When CoNi2Si6 in Immm is calculated with r2SCAN, the a-axis lattice constant is 3.779 Å, the unit-cell parameter b is 5.334 Å, the c-axis length is 11.34 Å, the D_calc is 5.008 g/cm3, the average nearest-neighbor distance is 2.301 Å and the separation of the closest pair of atoms is 2.293 Å. When the point defect In_{Sn} in MgSnSb2 in R3m (1 in 7) is calculated with r2SCAN, the a-axis lattice constant is 4.610 Å, the c-axis length is 22.67 Å, the ⟨d⟩ from the doped site to its 4 NNs is 2.889 Å and the lattice volume change on a per-atom basis is -0.117 %. When ordered PtGe0.5Si0.5 in P21/m is calculated with PBE, the a-axis lattice constant is 5.743 Å, the unit-cell parameter b is 3.669 Å, the c-axis length is 6.139 Å, the D_calc is 12.60 g/cm3, the average nearest-neighbor distance is 2.464 Å and the β (conventional cell) is 90.28 degrees. We ran rev-vdW-DF2 on the point defect Sb_{Sn} in PbCl2-type SnCl2 (1 in 8) and found that its a-axis lattice constant is 7.802 Å, its unit-cell parameter b is 4.475 Å, its c-axis length is 9.175 Å, its ⟨d⟩ from the doped site to its 7 NNs is 3.118 Å and its lattice volume change on a per-atom basis is 3.067 %. When NbWS2Se2 in P-6m2 is calculated with PBE+D3(BJ), the a-axis lattice constant is 3.272 Å and the c-axis length is 12.39 Å. We ran PBEsol on LiAsSe2 in C2/m and found that its a-axis lattice constant is 7.689 Å, its unit-cell parameter b is 7.672 Å, its c-axis length is 5.567 Å, its D_calc is 4.858 g/cm3, its average nearest-neighbor distance is 2.494 Å and its β (conventional cell) is 93.16 degrees. We ran PBE on ordered Ge0.125Si0.875C in P3m1 and found that its a-axis lattice constant is 3.119 Å and its c-axis length is 20.43 Å. We ran PBE+D3(BJ) on the point defect Ga_{W} (next to 3 S and 3 Te) in ordered WS1.5Te0.5 in R3m (1 in 8) and found that its a-axis lattice constant is 3.238 Å, its c-axis length is 37.89 Å, its ⟨d⟩ from the doped site to its 6 NNs is 2.583 Å and its lattice volume change on a per-atom basis is 1.994 %.